Formula & Space group & Case & measured & Theory & Remark & Result \\
\hline
Sr2PtZn & P21/m & - & - & r2SCAN+SOC & - & density of states within about 0.2 eV of the Fermi level 0.518 states/eV per atom \\
YRuIrB2 & I-4m2 & Ag substituting for Ru, 1 in 5 & - & r2SCAN & - & substitution energy 2.37 eV \\
Pd$_2$Sb & Cc, no. 9 & bismuth dopant on an antimony site (9-fold site), sublattice concentration 1/12 & - & PBEsol & - & density of states within about 0.4 eV of the Fermi level 0.292 states/eV per atom \\
SbSrY(001) surface & I4/mmm, no. 139 & 8.6 Å thick film & - & PBEsol & - & surface energy 0.40 J/m2 \\
AlLi$_2$Se$_4$Tl & I$\bar{4}$, no. 82 & neutral lithium-site vacancy (site 1 of 2), 32-atom simulation cell & - & PBEsol & doubtful: the moment doesn't fit the electron count, so bands are partly filled on this k-mesh & net spin moment of the cell 0.853 μB; largest spin moment on one atom 0.094 μB \\
ordered As$_2$Sb$_2$Te$_{0.5}$Se$_{2.5}$ & P2/m, no. 10 & - & - & r2SCAN+rVV10 & - & theoretical band gap 0.00 eV \\
ordered ZnS$_{0.4}$Se$_{0.2}$Te$_{0.4}$(010) surface & Cm, no. 8 & 6.0 Å thick film & - & LDA & - & ionization energy 5.85 eV \\
Al2B5N7 & Cm & neutral N vacancy (site 4 of 4), 42-atom cell & - & rVV10 & - & mean outward shift of the defect site's first shell of neighbours 0.030 Å; largest shift of a host atom 0.071 Å \\
InBi2Te4 & R-3m & sheet, 2 layers & - & SCAN+rVV10 & - & work function 4.74 eV \\
Al$_2$GaRu$_3$ & Cmmm, no. 65 & neutral gallium-site vacancy, 24-atom supercell, elemental reference states & - & PET-OMat-S (machine-learned potential) & - & formation energy 3.26 eV \\
Sc$_6$SiSn$_2$ & P31m, no. 157 & - & - & HSE06 & - & density of states within about 0.4 eV of the Fermi level 0.798 states/eV per atom \\
BaCu$_2$GaS$_4$ & I$\bar{4}$2m, no. 121 & neutral gallium antisite on the sulfur site, 32-atom simulation cell & - & PBEsol & - & density of states within about 0.4 eV of the Fermi level 0.293 states/eV per atom \\
Br$_2$OSr$_2$ & Ibam, no. 72 & phosphorus dopant on an oxygen site, sublattice concentration 1/6 & - & r2SCAN+D3(BJ) & - & net spin moment of the cell 1 μB \\
GeRu$_3$Si$_2$(110) surface & P4/mmm, no. 123 & 8.3 Å thick film & - & PET-MAD-S 1.6 (machine-learned potential) & - & surface energy 1.67 J/m2 \\
Nb$_4$W$_3$(010) surface & Cm, no. 8 & 8.0 Å thick film & - & r2SCAN+SOC & doubtful: it includes the strain energy of another functional's geometry & surface energy 3.23 J/m2 \\
MnNbRu$_2$ & C2/m, no. 12 & - & - & SevenNet-l3i5 (machine-learned potential) & - & volume 14.9 Å³/atom \\
PdAl & P213 & Zr substituting for Pd, 1 in 16 & - & TM & - & density of states within about 0.4 eV of the Fermi level 0.279 states/eV per atom \\
Ti3Se2 & I4/mmm & sheet, 1 layer & - & r2SCAN+D3(BJ) & - & formation energy -0.98 eV/atom \\
orthorhombic perovskite strontium zirconium trioxide & Pnma, no. 62 & bismuth dopant on a zirconium site, sublattice concentration 1/8 & - & HSE06 & doubtful & net spin moment of the cell 0.500 μB; largest spin moment on one atom 0.090 μB \\
Cu$_2$PdTi$_2$(110) surface & P4/nmm, no. 129 & 6.7 Å thick film & - & HSEsol & doubtful: it includes the strain energy of another functional's geometry & surface energy 2.02 J/m2 \\
NbPd$_4$(100) surface & I4/m, no. 87 & 12.5 Å thick film & - & LDA & - & work function 4.81 eV \\
Ir$_4$ScY$_3$ & P4/mmm, no. 123 & - & - & HSE06 & - & density of states within about 0.4 eV of the Fermi level 0.263 states/eV per atom \\
CSc$_4$Sn$_2$(001) surface & I4/mmm, no. 139 & 14.8 Å thick film & - & r2SCAN+D3(BJ)-ATM & - & surface energy 0.80 J/m2 \\
Cs$_4$FeO$_3$ & P$\bar{1}$, no. 2 & - & - & PBEsol & - & largest spin moment on one atom 3.013 μB \\
ZnSnS3 & R-3 & - & - & r2SCAN+D3(BJ) & - & volume 21.2 Å³/atom \\
Os$_3$RuSe$_4$Te$_4$ & C2/m, no. 12 & - & - & HSE06 & doubtful: it includes the strain energy of another functional's geometry & energy of mixing from OsTeSe and RuTeSe in the P2/m structure -0.504 meV/atom \\
Bi$_2$Pd$_3$S$_2$ & C2/m, no. 12 & - & - & r2SCAN & - & lattice constant a 11.90 Å; lattice constant b 8.405 Å; lattice constant c 8.325 Å \\
Ag$_5$Pt$_7$(100) surface & P2/m, no. 10 & 11.9 Å thick film & - & r2SCAN & - & density of states within about 0.2 eV of the Fermi level 0.782 states/eV per atom \\
Al$_2$Ge$_4$Sr$_3$(110) surface & C2/m, no. 12 & 7.9 Å thick film & - & r2SCAN+D3(BJ) & - & electron affinity 2.91 eV \\
NiRh(100) surface & I4$_1$/amd, no. 141 & 5.4 Å thick film & - & HSE06 & doubtful & net magnetic moment 1.13 μB/atom \\
Cu$_2$GeS$_4$Sr & P3$_2$21, no. 154 & - & Cu2GeS4Sr (trigonal): band gap = 2.8 eV & optB88-vdW & - & theoretical widest gap near the Fermi level 1.166 eV; theoretical gap between filled and empty levels 1.166 eV \\
CaPtP & P-6m2 & - & - & SevenNet-l3i5 (machine-learned potential) & - & formation energy -1.13 eV/atom \\